orthorhombic ruthenium diboride; GAM; density of states within about 0.4 eV of the Fermi level: 0.298 states/eV per atom
TaWC (space group P-3m1), Nb substituting for Ta (site 2 of 2), 6.25% Nb; HSE06; density of states within about 0.4 eV of the Fermi level: 0.279 states/eV per atom
Sr3Ti2O6 (space group I4/mmm), N substituting for O (next to 1 Ti), 16.7% N; LDA; density of states within about 0.4 eV of the Fermi level: 0.304 states/eV per atom
Na$_3$Pt$_{10}$Si$_5$ (space group R32, #155), Ag-for-Pt substitution (Ag$_{\mathrm{Pt}}$) (site 1 of 3), sublattice concentration 1/20; rVV10; density of states within about 0.4 eV of the Fermi level: 0.316 states/eV per atom
ScZrS (space group P4/nmm, #129), neutral antisite Sc on the S sublattice (Sc$_{\mathrm{S}}$), periodic cell with 24 atoms; r2SCAN; density of states within about 0.4 eV of the Fermi level: 0.757 states/eV per atom
TaSe$_3$ (tantalum triselenide) (space group P2$_1$/m, #11); r2SCAN; density of states within about 0.4 eV of the Fermi level: 0.169 states/eV per atom
TiRhCu$_2$ (space group I4/mmm, #139); optB88-vdW; density of states within about 0.4 eV of the Fermi level: 0.427 states/eV per atom
BaSr15 (space group P4/mmm), neutral Ba interstitial, 32-atom cell; SOGGA11; density of states within about 0.4 eV of the Fermi level: 1.323 states/eV per atom
Sc$_5$SeS$_5$ (space group P$\bar{1}$, #2); OFR2; density of states within about 0.4 eV of the Fermi level: 0.390 states/eV per atom
Hf$_2$Au$_8$Zn (space group C2/m, #12), neutral antisite Au on the Hf sublattice (Au$_{\mathrm{Hf}}$), periodic cell with 33 atoms; PBEsol; density of states within about 0.4 eV of the Fermi level: 0.311 states/eV per atom
Ni6GeTe2 (space group I4mm); PBEsol; density of states within about 0.4 eV of the Fermi level: 0.675 states/eV per atom
NbPt6Ga (space group P4/mmm), neutral Ga vacancy, 32-atom cell; HSE06; density of states within about 0.4 eV of the Fermi level: 0.372 states/eV per atom
Ta4CN (space group C2/m), neutral C vacancy, 36-atom cell; r2SCAN; density of states within about 0.4 eV of the Fermi level: 0.420 states/eV per atom
SrAuAs (space group P-6m2), neutral As-on-Au antisite, 24-atom cell; HSE06; density of states within about 0.4 eV of the Fermi level: 0.130 states/eV per atom
Pt$_2$Sn$_3$ (space group P6$_3$/mmc, #194); HSE06; density of states within about 0.4 eV of the Fermi level: 0.263 states/eV per atom
BaSrTiRuO$_6$ (space group F$\bar{4}$3m, #216); PBEsol (remark: doubtful: two programs disagree under PBEsol); density of states within about 0.4 eV of the Fermi level: 0.308 states/eV per atom; energy of mixing from Sr2TiRuO6 and Ba2TiRuO6 in the Fm-3m structure: 5.333 meV/atom
V$_3$Mo$_5$N$_8$ (space group P2/m, #10), neutral missing N atom (Va$_{\mathrm{N}}$) (site 2 of 4), periodic cell with 32 atoms; r2SCAN; density of states within about 0.4 eV of the Fermi level: 0.384 states/eV per atom
CoPdAs$_6$ (space group C2/m, #12); r2SCAN (remark: doubtful); density of states within about 0.4 eV of the Fermi level: 0.384 states/eV per atom
VRu$_2$Zn (space group P4/mmm, #123), Hf-for-vanadium substitution (Hf$_{\mathrm{V}}$), x_Hf = 12.5%; PBEsol; density of states within about 0.4 eV of the Fermi level: 0.741 states/eV per atom
V$_3$Mo$_2$ (space group R$\bar{3}$m, #166); HSE06; density of states within about 0.4 eV of the Fermi level: 0.706 states/eV per atom
Fr$_3$As (space group P6$_3$/mmc, #194); r2SCAN+D4 (remark: doubtful: the average over energy may be far from the value at the Fermi level itself, and can even change the other way); density of states within about 0.4 eV of the Fermi level: 0.703 states/eV per atom
Ca2MgAu4Ga3 (space group P-4m2); PBEsol; density of states within about 0.4 eV of the Fermi level: 0.444 states/eV per atom
modified-fluorite ruthenium dioxide, W-for-Ru substitution (W$_{\mathrm{Ru}}$), sublattice concentration 1/8; LDA; density of states within about 0.4 eV of the Fermi level: 0.604 states/eV per atom
Ta4ZnGaC2 (space group P-6m2), Ge substituting for Ga, 1 in 4; PBEsol; density of states within about 0.4 eV of the Fermi level: 0.375 states/eV per atom